Simulation summary

Calculations on a (010) film of SrCl2 (about 13 Å thick) with HSE06 hybrid DFT yield a calculated lowest direct band-gap energy E_dir of 6.446 eV.
Calculations on zirconium-site lutetium (Lu_{Zr}) in tetragonal ZrOS in P4/nmm, no. 129 (site fraction 1/8) with PET-MAD-S 1.6 (machine-learned potential) yield a substitution energy E_sub of 0.1 eV.